Calculated properties

aluminium nitride, Ga–Y complex (Ga_Al–Y_Al), charge +1, spin 1/2, about C1 symmetry, nucleus: Al with 4 N at 1.85 to 1.91 Å, 1.91 Å from the atom with the most spin by PBEsol on HSE06 geometries -> quadrupole coupling constant CQ(²⁷Al) 6.07 MHz, ∫(ρ↑ − ρ↓) dV over the atom's Voronoi cell -0.001 electrons